Computed values

Q: What does r²SCAN ΔSCF give for a Ga atom (neighbours O at 1.84, 1.91 and 1.96 Å; H at 1.56 Å; nearest metal Zn at 3.02 Å; 1.56 Å from the defect) at interstitial H (charge -1; as H on metal; nearest metals Ga at 1.6 Å, Zn at 2.5 Å, Zn at 2.8 Å, Ga at 3.1 Å and Ga at 3.2 Å) in non-crystalline InGaZnO4 formed by cooling at 270 kelvin per picosecond (remark: not checked against measurements; a learned potential made the glass; usually not the lowest form at this charge; without the cell's charged background, about 0.2 eV higher per unit of positive charge)?
A: The core-level Ga 2p binding-energy shift (relative to its element's mean in the defect-free film) is -0.57 eV.

Task: estimate the PBEsol ΔSCF on r²SCAN geometries result for a complex of fluorine substituting for oxygen and aluminum substituting for gallium (FO–AlGa) in monoclinic Ga2O3 (charge +1, on the Ga site with 6 O at 1.94 to 2.07 Å and the O site with 3 Ga at 1.84 to 1.94 Å, atom: Ga with 3 O at 1.80 to 1.82 Å and 1 F at 1.95 Å, 2.0 Å from the defect) (remark: such values missed their lab check, which had only other elements).
Answer: core-level Ga 2p binding-energy shift (relative to the same site in the perfect crystal) 0.97 eV and core-level Ga 2p binding-energy shift (relative to the mean over Ga's sites in the perfect crystal) 1.04 eV